Simulation summary

compound	symmetry	case	functional	result
monoclinic AlCl3	C2/m, #12	-	a fit to the RPA's screening (on r²SCAN's bands)	inverse range of the screening 1.30 Å⁻¹
monoclinic Hg2CdTe3	Cc, #9	-	HSE06	theoretical least direct gap 0.48 eV
Y5Te7	C2/m	-	r²SCAN+rVV10	energy of formation -1.7 eV/atom
rhombohedral Mg3NiO4	R-3m, #166	neutral missing O atom (v_O)	r²SCAN+U with the RPA's correction	energy of a vacancy of O with the RPA's correction 5.81 eV